Simulation summary

compound & symmetry & case & theory & DOS within ~0.4 eV of EF [states/eV per atom] \\
\hline
AuCu₃In & C2/c, monoclinic & Ag-on-In substitution, 1 in 6 & r2SCAN meta-GGA & 0.278 \\
Mo₂Ga₂C & P6₃/mmc, hexagonal & Al-on-Ga substitution, 1 in 16 & r2SCAN+D3(BJ)-ATM & 0.391 \\
LuCuCoP2 & F222 & - & SOGGA & 0.356 \\
ScCoTiSi₂ & C2/m, monoclinic & neutral vacancy on the Si sublattice (3-fold site), 30-atom cell & r2SCAN meta-GGA & 0.666 \\